First-principles data

crystal & space group & theory & result \\
\hline
Ga4SbAs3 & P-43m & r2SCAN & band edge's slope at 300 K (valence edge at a fixed lattice) 0.12 meV/K; band edge's zero point shift (valence edge at a fixed lattice) 17 meV; band edge's shift at 300 K (valence edge at a fixed lattice) 44 meV \\
pyrochlore scandium disilicate & #227 & r2SCAN & band edge's slope at 300 K (valence edge at a fixed lattice) 0.18 meV/K; band edge's zero point shift (valence edge at a fixed lattice) 335 meV; band edge's shift at 300 K (valence edge at a fixed lattice) 342 meV \\
orthorhombic MgGeN2 & Pna21 & r2SCAN & band edge's slope at 300 K (valence edge at a fixed lattice) 0.23 meV/K; band edge's zero point shift (valence edge at a fixed lattice) 158 meV; band edge's shift at 300 K (valence edge at a fixed lattice) 193 meV \\
barium germanate & #19 & r2SCAN & band edge's slope at 300 K (valence edge at a fixed lattice) 0.91 meV/K; band edge's zero point shift (valence edge at a fixed lattice) 363 meV; band edge's shift at 300 K (valence edge at a fixed lattice) 546 meV \\
CuBSeS & Cc & r2SCAN & band edge's slope at 300 K (valence edge at a fixed lattice) -0.06 meV/K; band edge's zero point shift (valence edge at a fixed lattice) 11 meV; band edge's shift at 300 K (valence edge at a fixed lattice) -5 meV \\
cubic magnesium silicide & - & r2SCAN & band edge's slope at 300 K (valence edge at a fixed lattice) 0.04 meV/K; band edge's zero point shift (valence edge at a fixed lattice) 16 meV; band edge's shift at 300 K (valence edge at a fixed lattice) 23 meV \\
dolomite calcium magnesium carbonate & #148 & r2SCAN & band edge's slope at 300 K (conduction edge at a fixed lattice) -0.57 meV/K; band edge's zero point shift (conduction edge at a fixed lattice) -497 meV; band edge's shift at 300 K (conduction edge at a fixed lattice) -587 meV \\
trirutile zinc tantalate & - & r2SCAN & band edge's slope at 300 K (conduction edge at a fixed lattice) -0.13 meV/K; band edge's zero point shift (conduction edge at a fixed lattice) -222 meV; band edge's shift at 300 K (conduction edge at a fixed lattice) -216 meV \\
scheelite-type strontium molybdate & #88 & r2SCAN & band edge's slope at 300 K (valence edge at a fixed lattice) 0.58 meV/K; band edge's zero point shift (valence edge at a fixed lattice) 306 meV; band edge's shift at 300 K (valence edge at a fixed lattice) 413 meV \\
RbNa2SmI6 & R3 & r2SCAN & band edge's slope at 300 K (valence edge at a fixed lattice) 1.07 meV/K; band edge's zero point shift (valence edge at a fixed lattice) 143 meV; band edge's shift at 300 K (valence edge at a fixed lattice) 406 meV \\
TcP3 & Pnma & r2SCAN & band edge's slope at 300 K (valence edge at a fixed lattice) 0.05 meV/K; band edge's zero point shift (valence edge at a fixed lattice) 16 meV; band edge's shift at 300 K (valence edge at a fixed lattice) 25 meV \\
half-Heusler YNiBi & - & r2SCAN & band edge's slope at 300 K (conduction edge at a fixed lattice) -0.10 meV/K; band edge's zero point shift (conduction edge at a fixed lattice) -12 meV; band edge's shift at 300 K (conduction edge at a fixed lattice) -34 meV \\